## D022 TaPd3 (I4/mmm), Mo substituting for Pd (site 1 of 2), 1 in 27
LDA results
N(E) within ~0.4 eV of E_F: 0.492 states/eV per atom

## Ti4C3Ge (P63/mmc, no. 194), indium incorporated on the germanium sublattice, with 16.7% indium
HSE06 results
N(E) within ~0.4 eV of E_F: 0.225 states/eV per atom

## titanium(II) sulfide (P-6m2, no. 187), chlorine incorporated on the sulfur sublattice, substitution level 1/27
HSE12 results
N(E) within ~0.4 eV of E_F: 0.133 states/eV per atom

## YCo2Ga2 (I4/mmm)
r2SCAN+rVV10 results
N(E) within ~0.4 eV of E_F: 0.585 states/eV per atom

## ZnIn7 (Fm-3m, no. 225)
r2SCAN+rVV10 results
remark: doubtful
N(E) within ~0.4 eV of E_F: 0.498 states/eV per atom

## TiCu9In2 (R-3m, no. 166), lead incorporated on the indium sublattice, substitution level 1/8
r2SCAN+rVV10 results
N(E) within ~0.4 eV of E_F: 0.485 states/eV per atom

## dizirconium carbide (C2/m, no. 12), fluorine incorporated on the carbon sublattice, substitution level 1/12
HSEsol results
N(E) within ~0.4 eV of E_F: 0.496 states/eV per atom

## NiSiP2 (P3m1), Sn substituting for Si, 25% Sn
LDA results
N(E) within ~0.4 eV of E_F: 0.362 states/eV per atom

## RuRhCoAl (P3m1)
PBEsol results
N(E) within ~0.4 eV of E_F: 0.944 states/eV per atom
spin polarization near the Fermi level: -15.94 %
maximum local spin moment: 1.722 μ_B

## CaMgSn6 (P4/mmm), Y substituting for Ca, 1 in 4
BEEF-vdW results
N(E) within ~0.4 eV of E_F: 0.483 states/eV per atom

## Sc6Al2N (Fm-3m), Ga substituting for Al, 1 in 8
PBEsol results
N(E) within ~0.4 eV of E_F: 0.803 states/eV per atom

## E-phase TiNiSi, neutral nickel-on-titanium antisite defect, 24-atom host supercell
SOGGA results
N(E) within ~0.4 eV of E_F: 0.681 states/eV per atom

## V12Al3Ge (Pmmm, no. 47), neutral vanadium-on-aluminum antisite defect (site 2 of 2), 32-atom host supercell
HSE06 results
N(E) within ~0.4 eV of E_F: 0.889 states/eV per atom

## Ta5Nb2Ni6 (R-3m)
HISS results
N(E) within ~0.4 eV of E_F: 0.668 states/eV per atom

## Ni5GeSi (P4/mmm, no. 123), indium incorporated on the germanium sublattice, substitution level 1/4
optB88-vdW results
N(E) within ~0.4 eV of E_F: 0.583 states/eV per atom

## Sr3Ir2Ga4 (C2/m, no. 12), barium incorporated on the strontium sublattice (15-fold site), substitution level 1/12
PBEsol results
N(E) within ~0.4 eV of E_F: 0.592 states/eV per atom

## MgIrP (Pnma), Al substituting for Mg, 1 in 8
r2SCAN results
N(E) within ~0.4 eV of E_F: 0.304 states/eV per atom

## L12 MnNi3 (Pm-3m), Zn substituting for Mn, 1 in 8
GAM results
N(E) within ~0.4 eV of E_F: 1.010 states/eV per atom
spin polarization near the Fermi level: -44.82 %
total magnetic moment per cell: 38.06 μ_B
maximum local spin moment: 3.575 μ_B

## Ti5NbC3N3 (P3m1, no. 156), neutral vacancy on the nitrogen sublattice (site 2 of 3), 48-atom host supercell
r2SCAN+D3(BJ) results
N(E) within ~0.4 eV of E_F: 0.318 states/eV per atom

## Ta2PdSe6 (C2/m, no. 12), neutral palladium-on-selenium antisite defect (site 3 of 3), 27-atom host supercell
TM results
N(E) within ~0.4 eV of E_F: 0.228 states/eV per atom

## Rh2AgSe4 (I41/amd), Cl substituting for Se, 1 in 16
r2SCAN+SOC results
N(E) within ~0.4 eV of E_F: 0.429 states/eV per atom

## Y8PTe4Se3 (R-3m, no. 166), neutral interstitial helium, 32-atom host supercell
optPBE-vdW results
N(E) within ~0.4 eV of E_F: 0.426 states/eV per atom

## TiPdSi2 (P4/mmm, no. 123)
r2SCAN results
N(E) within ~0.4 eV of E_F: 0.486 states/eV per atom

## TiWSi4 (C2/m, no. 12)
optPBE-vdW results
N(E) within ~0.4 eV of E_F: 0.433 states/eV per atom

## TiFe6Sn6 (P6/mmm, no. 191), antimony incorporated on the tin sublattice (site 1 of 3), substitution level 1/18
LDA results
remark: not the ground state
N(E) within ~0.4 eV of E_F: 0.987 states/eV per atom
spin polarization near the Fermi level: -29.89 %
total magnetic moment per cell: 38.97 μ_B
maximum local spin moment: 2.092 μ_B

## Ti4C2SbP (P-6m2, no. 187), neutral antimony-on-phosphorus antisite defect, 32-atom host supercell
r2SCAN+SOC results
N(E) within ~0.4 eV of E_F: 0.496 states/eV per atom

## IrRhNi2 (I-4m2, no. 119)
HSE06 results
N(E) within ~0.4 eV of E_F: 0.776 states/eV per atom

## Au6AgSn5 (Pm), neutral Sn vacancy (site 5 of 5), 24-atom cell
LDA results
N(E) within ~0.4 eV of E_F: 0.383 states/eV per atom

## CuAu3Li16 (I4/m, no. 87)
r2SCAN results
N(E) within ~0.4 eV of E_F: 0.333 states/eV per atom
E_mix (ref. AuLi4 and CuLi4, both I4/m): 0.506 meV/atom

## Ba2PtZn3Ga4 (P-4m2, no. 115), silver incorporated on the platinum sublattice, substitution level 1/4
HSE12s results
N(E) within ~0.4 eV of E_F: 0.441 states/eV per atom

## FeRhNi2 (P4/mmm, no. 123), neutral nickel-on-iron antisite defect, 32-atom host supercell
r2SCAN results
N(E) within ~0.4 eV of E_F: 0.708 states/eV per atom
spin polarization near the Fermi level: -42.17 %
total magnetic moment per cell: 41.94 μ_B
maximum local spin moment: 3.283 μ_B

## A15 Mo3Pt (Pm-3n), Ga substituting for Pt, 1 in 8
r2SCAN+SOC results
N(E) within ~0.4 eV of E_F: 0.903 states/eV per atom